DFT results

gas-phase reaction Mg(MeCp)2 → Mg(MeCp) + MeCp
functional: PBE0-D3(BJ)
shortest Mg-C bond to the ligand that leaves, measured in the reactant before dissociation: 2.310 Å
largest Mg-C separation between the centre and the leaving ligand in the reactant: 2.336 Å
summed Wiberg-Mayer bond order to the departing ligand: 0.30
total Bader charge of the departing ligand in the reactant complex: -0.85 e
non-ZPE-corrected dissociation energy to fragments in their unrelaxed geometries: 347 kJ/mol

Q³ α-cristobalite SiO2(101) surface (4.9 SiOH nm⁻²), gain peak (mostly the umbrella of CH3 bonded to Ga) in the infrared difference spectrum (after less before, reacting groups only, field normal to the surface, 20 cm-1 line width) of the step O-H* + GaMe3 → O-GaMe2* + CH4, simulation cell of 1.6 nm²
functional: r2SCAN+rVV10
remark: not checked against measurements; the product may have lower forms
integrated absorption intensity A gained per cell, as for one IR line of equal height: 4.7 km/mol

InGaZnO4 [P2/m], Al on Zn's site, Ga and Zn ordered in rows, charge +1, atom: O with 1 Al at 1.83 Å and 2 Ga at 1.96 to 1.97 Å, 1.8 Å from the defect
functional: r²SCAN
ground-state partial charge on oxygen from Bader analysis: -1.44 e
change in O Bader charge relative to the perfect crystal: -0.14 e

Co [P63/mmc], randomly placed interstitial C atoms, 6.2 per 100 lattice sites, begun with parallel moments
functional: GGA-PBEsol
mean absolute value of the on-site magnetic moments mi: 1.38 μ_B
largest local magnetic moment magnitude: 1.75 μ_B